DFT results

cubic Ga₈BiAs₇ (#216) was studied in DFT-r2SCAN, where its lattice thermal conductivity in its best direction at 300 K by the Boltzmann equation in r2SCAN equals 18.41 W/(m K) and its rise in the lattice thermal conductivity in r2SCAN at 300 K with one isotope of each element equals 1.32 %.
Within HSEsol, orthorhombic ZnGeAsP (#24) (remark: without LO-TO splitting) is found to have a top optical phonon of 380 cm⁻¹.